{"compound": "HfZr2Pt4Bi4", "space_group": "I-42m", "method": "HSEsol", "calculated smallest direct gap [eV]": 1.061}